Computed values

TlLa3 [Pm-3m] by DFT-PBE → density of electronic states g(E) within roughly 0.2 eV on either side of the Fermi level 1.498 states/eV per atom, ⟨vF⟩ 2.751 10⁵ m/s
CuPt2 [I4/mcm] by LDA (VWN) → density of electronic states g(E) within roughly 0.2 eV on either side of the Fermi level 1.071 states/eV per atom
AlCoTi2 [P4/mmm] by BLYP → density of electronic states g(E) within roughly 0.2 eV on either side of the Fermi level 1.269 states/eV per atom, ⟨vF⟩ 2.530 10⁵ m/s
barium dicarbide (BaC2) [P6/mmm] by DFT-PBEsol (remark: doubtful) → density of electronic states g(E) within roughly 0.2 eV on either side of the Fermi level 0.231 states/eV per atom
WMo7 [P2/m], +2.4% biaxial strain in the (100) plane, other dimensions held by DFT-PBE → density of electronic states g(E) within roughly 0.2 eV on either side of the Fermi level 0.629 states/eV per atom
platinum monosilicide (PtSi) [F-43m] by AM05 → density of electronic states g(E) within roughly 0.2 eV on either side of the Fermi level 0.403 states/eV per atom, ⟨vF⟩ 9.571 10⁵ m/s, energy difference ΔE with respect to the Pnma phase 406.5 meV per atom
LuBiTi2O6 [P4/mmm], at 4 GPa by DFT-r2SCAN → density of electronic states g(E) within roughly 0.2 eV on either side of the Fermi level 0.602 states/eV per atom
SnVSe4, sheet, -2% uniaxial strain in its plane, at right angles to a shortest lattice vector by DFT-r2SCAN → density of electronic states g(E) within roughly 0.2 eV on either side of the Fermi level 0.378 states/eV per atom
Cs2TlNiF6 [Fm-3m], at 5 GPa by DFT-PBEsol → density of electronic states g(E) within roughly 0.2 eV on either side of the Fermi level 0.170 states/eV per atom, spin polarization near the Fermi level 99.79 %, largest local magnetic moment (spin contribution) 1.037 μB
AlRu2Nb [P4/mmm], +2.4% uniaxial strain along [100], other dimensions held by DFT-PBEsol → density of electronic states g(E) within roughly 0.2 eV on either side of the Fermi level 0.319 states/eV per atom
L12 Fe3Pt [Pm-3m] by revPBE → density of electronic states g(E) within roughly 0.2 eV on either side of the Fermi level 1.123 states/eV per atom, ⟨vF⟩ 3.036 10⁵ m/s, spin polarization near the Fermi level -69.01 %, elastic constant C11 166.0 GPa, elastic constant C12 166.2 GPa, elastic constant C44 45.22 GPa
CsCl-type ZnAu by optB86b-vdW → density of electronic states g(E) within roughly 0.2 eV on either side of the Fermi level 0.237 states/eV per atom, ⟨vF⟩ 15.32 10⁵ m/s
vanadium(IV) sulfide (VS2), sheet, +1.6% biaxial strain in its plane by DFT-PBEsol (remark: doubtful: a missing or small moment may come from starting with too little spin, or none) → density of electronic states g(E) within roughly 0.2 eV on either side of the Fermi level 0.789 states/eV per atom
Ti3V2CN4 [R-3m] by DFT-r2SCAN → density of electronic states g(E) within roughly 0.2 eV on either side of the Fermi level 0.466 states/eV per atom
In2AuSn [P3m1] by DFT-PBE → density of electronic states g(E) within roughly 0.2 eV on either side of the Fermi level 0.487 states/eV per atom
La3Sc2P5 [C2/m], at 6 GPa by DFT-PBE → density of electronic states g(E) within roughly 0.2 eV on either side of the Fermi level 0.162 states/eV per atom